Computed values

When Zn2SnO4 (P4122) with Al replacing 6.25% of the Zn atoms, i.e. 1.5×10²¹ Al atoms per cm³ (r2SCAN cell dimensions of the dopant-free crystal, periodic neutral dopants on 6-coordinate sites with O ligands, local point group 2, spin-orbit effects excluded) is calculated with r2SCAN (remark: not checked against measurements), the Fermi level above the conduction band edge is 1.360 eV.